amorphous SiO2 with 4.1 OH per nm², carrying the product of O-H* + Ru(EtCp)(NC4H4) → O-Ru(EtCp)* + pyrrole, H2 adsorbed, 1.45 nm² cell, gas at 10 Pa
functional: transition-state theory on rev-vdW-DF2//r2SCAN+rVV10
remark: not checked against measurements; one patch of a glass that a learned potential made; the precursor's own reaction is doubtful; the slab has a lower form
log10(θ) at adsorption-desorption equilibrium for the intact molecule, 250 °C, reactions ignored: -7.4

TiN (100), bare, (1,3-cyclohexadiene)(p-cymene)ruthenium adsorbed on a full inhibitor layer of butanethiol (bound by BuSH → C4H9S* + ½ H2; 5.6 per nm²), lateral cell area 1.78 nm², under 10 Pa of gas
functional: transition-state theory on r2SCAN+rVV10
remark: not checked against measurements; its electronic state is in doubt; the reference layer relaxed to a lower form; with estimated vibrations
log10(θ) at adsorption-desorption equilibrium for the intact molecule, 250 °C, reactions ignored: -10.7

(-111) facet of monoclinic HfO2 bearing 2.3 terminal and 2.3 bridging hydroxyl (OH) groups per square nanometer, tetrakis(dimethylamido)hafnium adsorbed on a full inhibitor layer of (dimethylamino)trimethylsilane (bound by SiMe3(NMe2) + H* → SiC3H9* + C2H7N; 3.1 per nm²), less one molecule per cell,, lateral cell area 1.31 nm², under 10 Pa of gas
functional: transition-state theory on r2SCAN+rVV10
remark: not checked against measurements; the reference layer relaxed to a lower form; with estimated vibrations
log10(θ) at adsorption-desorption equilibrium for the intact molecule, 250 °C, reactions ignored: -9.0

clean Cu(111) surface, (1-ethyl-1,4-cyclohexadiene)(ethylbenzene)ruthenium adsorbed on a full inhibitor layer of pyridine (bound by pyridine → C5H4N* + ½ H2; 4.7 per nm²), lateral cell area 1.48 nm², under 10 Pa of gas
functional: transition-state theory on optB88-vdW//r2SCAN+rVV10
remark: not checked against measurements; with estimated vibrations
log10(θ) at adsorption-desorption equilibrium for the intact molecule, 250 °C, reactions ignored: -7.3